Calculated properties

D019 InNi3 / DFT (PBEsol) / near-Fermi-level density of states (DOS, window half-width ≈ 0.4 eV) 1.164 states/eV per atom / spin polarization ratio near the Fermi energy -19.56 % / maximum site-projected spin moment 0.180 μB
Ti2MoC3 in Pnma, Ta substituting for Ti (site 1 of 2), 1 in 16 / optB88-vdW / near-Fermi-level density of states (DOS, window half-width ≈ 0.4 eV) 0.351 states/eV per atom
NbTiZn4 in No. 216, substitutional Ga on the Zn site (GaZn), 1 out of 16 / HSE06 hybrid DFT / near-Fermi-level density of states (DOS, window half-width ≈ 0.4 eV) 0.689 states/eV per atom
La3P2 in R-3m / HSE06 hybrid DFT / near-Fermi-level density of states (DOS, window half-width ≈ 0.4 eV) 0.689 states/eV per atom
CHf2N3Ta2 in No. 164, substitutional Mo on the Ta site (MoTa), 1 out of 8 / r2SCAN meta-GGA / near-Fermi-level density of states (DOS, window half-width ≈ 0.4 eV) 0.292 states/eV per atom
PtSnTe in Pca21, neutral Pt-on-Te antisite, 24-atom cell / r2SCAN+SOC (remark: doubtful: the average over energy may be far from the value at the Fermi level itself, and can even change the other way) / near-Fermi-level density of states (DOS, window half-width ≈ 0.4 eV) 0.165 states/eV per atom
Pt3S3Se7Sn2 in No. 156, neutral Pt interstitial (Pt_{i}), supercell size: 45 atoms / r2SCAN+rVV10 (remark: doubtful: the cells may differ in a second way, such as a distortion that only some of them made, so their differences needn't come from the stated change) / near-Fermi-level density of states (DOS, window half-width ≈ 0.4 eV) 0.181 states/eV per atom
Al4RhSi2Sr in No. 123, substitutional Ag on the Rh site (AgRh), dopant: Ag, 25% / r2SCAN meta-GGA / near-Fermi-level density of states (DOS, window half-width ≈ 0.4 eV) 0.228 states/eV per atom